Simulation summary

Calculations on Fe4VScSi4 (Pmc21, orthorhombic) with a learned potential, which relaxed it where DFT didn't yield a volume, as a learned potential alone relaxes it of 12.41 Å³ per atom, a formation energy, as a learned potential alone relaxes it of -0.457 eV per atom and an energy above rivals, as a learned potential alone relaxes it of 53 meV per atom.
With a learned potential, which relaxed it where DFT didn't, we obtain for K7Sb6S13 (R-3, rhombohedral) a volume, as a learned potential alone relaxes it of 26.16 Å³ per atom, a formation energy, as a learned potential alone relaxes it of -0.808 eV per atom and an energy above rivals, as a learned potential alone relaxes it of 74 meV per atom.